Computed values

Task: estimate the r2SCAN result for triclinic AuGaTe₂ [P1] (remark: doubtful: it relaxed to a cell whose proportions differ from the given one's by over 8%).
Answer: enthalpy of formation -0.24 eV atom⁻¹

Q: What does r2SCAN give for rhombohedral Ca₂HgS₄Zn [R3m]?
A: The enthalpy of formation is -1.31 eV atom⁻¹.

Q: What does LDA give for monoclinic BrCsH₂Sn [Cm]?
A: The enthalpy of formation is -0.61 eV atom⁻¹.

Q: What does r2SCAN+SOC give for trigonal La₃S₆Y [P3m1]?
A: The enthalpy of formation is -2.43 eV atom⁻¹.